r2SCAN on r2SCAN+rVV10 geometries gives an N atom (in H6HfN3; bonded to 2 H and Hf; accepting an H bond from N; one of 3 alike) of the adsorbed product of the step N-HfCl(NH2)2* + NH3 → N-Hf(NH2)3* + HCl (earlier: HfCl4 binds at N-H and loses Cl as HCl, then NH3 replaces the grafted group's Cl with NH2, releasing HCl (twice)) on β-Si3N4(0001) with 6.0 NH2 and 6.0 NH per nm² (coverage 0.67 per nm²) (remark: the product may have lower forms) a Bader atomic charge q(N) in the electronic ground state of -1.38 e, a final-state partial charge on N from Bader analysis, including the charge of the core hole of -1.26 e, a ΔN_Bader of the adsorbate (core-hole state minus ground state, overestimates charge transfer) of 0.21 and a range (max − min) of N 1s shifts over like atoms in the initial-state approximation of 0.13 eV.